When HfTiN (space group P4/nmm, No. 129) is calculated with hybrid DFT (HSE06), the volume per atom is 13.6 Å³ per atom. We ran PET-OMat-S (machine-learned potential) on ordered Cs$_{1.25}$K$_{0.75}$S$_{0.5}$Se$_{0.5}$ (space group Cm, No. 8) (+1.2% uniaxial strain parallel to [100]) and found that its volume per atom is 44.8 Å³ per atom. We ran HISS on ordered GeS$_{0.25}$Se$_{0.5}$Te$_{0.25}$ (space group Cmmm, No. 65) and found that its volume per atom is 22.5 Å³ per atom. We ran AM05 on Cd$_2$SrWO$_6$ (space group C2/m, No. 12) and found that its volume per atom is 13.9 Å³ per atom. When Co$_2$Al$_2$Si (space group P$\bar{3}$m1, No. 164) (+2% uniaxial strain parallel to [0001]) is calculated with hybrid DFT (HSE06), the volume per atom is 12.6 Å³ per atom. We ran hybrid DFT (HSE06) on RhPt$_5$ (space group C2/m, No. 12) and found that its volume per atom is 14.9 Å³ per atom. We ran DFT (r2SCAN) on Ca$_2$SbN$_3$ (space group C2/c, No. 15) and found that its volume per atom is 15.9 Å³ per atom. We ran r²SCAN+rVV10 on Fe$_6$AlGe (space group P4/mmm, No. 123) and found that its volume per atom is 12.0 Å³ per atom. When TaTiMoRh (space group P4mm) is calculated with optB88-vdW, the volume per atom is 15.9 Å³ per atom. We ran PET-OMat-S (machine-learned potential) on Sc$_2$Cd (space group Cmcm, No. 63) and found that its volume per atom is 23.0 Å³ per atom. We ran MACE-MPA-0 (machine-learned potential) on Au$_2$Sn (space group I4/mmm, No. 139) and found that its volume per atom is 20.7 Å³ per atom. When Y$_2$Sb (space group P4/nmm, No. 129) is calculated with MS-PBEl, the volume per atom is 28.5 Å³ per atom.